First-principles data

- P at the Σ5 (210)[001] symmetric tilt grain boundary of Ir (fcc), Ir-site substitution, solute areal density 1.21 nm⁻²: LAK + Landauer transport (remark: the same calculation in r2SCAN missed its lab check on pure metals' clean boundaries; may not be converged) segregation-induced change in GB specific resistance 0.113 fΩ m², resistance–area product (RA) 0.598 fΩ m², mean electron reflectance 54.7 %, areal Landauer conductance 0.9150 ×10¹⁵ S/m²
- O interstitial at the asymmetric Σ33 (2̄ 1̄3 5)/(3̄ 3̄ 2) grain boundary in bcc Mo (misorientation angle 33.6°), ML-potential energy ranking 37 of 90 (1 = lowest energy), solute loading 0.72 atoms per nm²: PBEsol + Landauer transport (remark: the same calculation in r2SCAN missed its lab check on pure metals' clean boundaries) segregation-induced change in GB specific resistance 0.085 fΩ m², resistance–area product (RA) 0.898 fΩ m², average electron reflection coefficient, incident from the (2̄ 1̄3 5) grain 53.4 %, average electron reflection coefficient, incident from the (3̄ 3̄ 2) grain 52.6 %, areal Landauer conductance 0.5900 ×10¹⁵ S/m²